* V_O–2H complex near the interface of a-Al2O3 on a-InGaZnO4, z = 0.2 Å into amorphous InGaZnO4, with z = 0 at interface 1: DFT (r2SCAN) (remark: one site in one model; the passivant doesn't stay bonded at the defect; its depth differs with its charge; this method missed its lab check) O-H bond length (charge state +4) 0.970 Å, harmonic O-H stretch wavenumber (charge state +4) 3684 cm-1, anharmonic O-H stretch wavenumber (charge state +4) 3508 cm-1, harmonic O-D stretch wavenumber (charge state +4) 2682 cm-1, anharmonic O-D stretch wavenumber (charge state +4) 2588 cm-1
* defect complex of an oxygen vacancy and an added hydrogen atom near the a-SiO2/a-InGaZnO4 heterointerface (model 2), z = 1.3 Å into amorphous InGaZnO4, with z = 0 at interface 2: DFT (r2SCAN) (remark: one site in one model; the passivant doesn't stay bonded at the defect; its depth differs with its charge; this method missed its lab check) O-H bond length (charge state +3) 0.998 Å, harmonic O-H stretch wavenumber (charge state +3) 3068 cm-1, anharmonic O-H stretch wavenumber (charge state +3) 2653 cm-1, harmonic O-D stretch wavenumber (charge state +3) 2234 cm-1, anharmonic O-D stretch wavenumber (charge state +3) 2022 cm-1
* near-interface Ti_In after H addition in a stack of amorphous Al2O3 on (001)-oriented bixbyite In2O3, in bixbyite In2O3, 3.7 Å from interface 1: DFT (r2SCAN) (remark: one site in one model; this method missed its lab check) O-H bond length (charge state +2) 0.991 Å, harmonic O-H stretch wavenumber (charge state +2) 3215 cm-1, anharmonic O-H stretch wavenumber (charge state +2) 2904 cm-1, harmonic O-D stretch wavenumber (charge state +2) 2340 cm-1, anharmonic O-D stretch wavenumber (charge state +2) 2177 cm-1
* Al_In with added H near the a-HfO2/a-In2O3 interface, z = 6.7 Å into amorphous In2O3, with z = 0 at interface 1: DFT (r2SCAN) (remark: one site in one model; this method missed its lab check) O-H bond length (charge state +1) 1.023 Å, harmonic O-H stretch wavenumber (charge state +1) 2473 cm-1, harmonic O-D stretch wavenumber (charge state +1) 1800 cm-1
* oxygen vacancy with incorporated hydrogen near the interface between amorphous Al2O3 and the amorphous InGa3Zn2O8 beneath it, z = 0.8 Å into amorphous InGa3Zn2O8, with z = 0 at interface 2: DFT (r2SCAN) (remark: one site in one model; the passivant doesn't stay bonded at the defect; this method missed its lab check) O-H bond length (charge state +3) 0.985 Å, harmonic O-H stretch wavenumber (charge state +3) 3368 cm-1, anharmonic O-H stretch wavenumber (charge state +3) 3103 cm-1, harmonic O-D stretch wavenumber (charge state +3) 2452 cm-1, anharmonic O-D stretch wavenumber (charge state +3) 2313 cm-1
* Al_Zn with added H near the a-HfO2/a-InGaZn4O7 interface, z = 2.3 Å into amorphous InGaZn4O7, with z = 0 at interface 1: DFT (r2SCAN) (remark: one site in one model; this method missed its lab check) O-H bond length (charge state +2) 0.978 Å, harmonic O-H stretch wavenumber (charge state +2) 3472 cm-1, anharmonic O-H stretch wavenumber (charge state +2) 3231 cm-1, harmonic O-D stretch wavenumber (charge state +2) 2528 cm-1, anharmonic O-D stretch wavenumber (charge state +2) 2400 cm-1